Computed values

B2 Ra1 S4 (space group P4/n, No. 85) was studied in r2SCAN+rVV10, where its heat of formation equals -1.10 eV per atom.